[rev-vdW-DF2] (benzene)(1,3-cyclohexadiene)ruthenium adsorbed on TiN(111), with a full layer of O in the places of the next N, non-dissociative adsorption, θ = 1.08 nm⁻² (remark: an idealized termination; a bond of the surface opens): shortest bond from adsorbate Ru to surface Ti = 2.81 Å
[vdW-DF2] RuCp2 adsorbed on bare Ti(0001), coverage 0.84 per nm², intact (remark: partly dissociated, with a bond stretched by over 18%; at best metastable, as a reacted form is lower in r2SCAN+rVV10): shortest bond from adsorbate Ru to surface Ti = 2.54 Å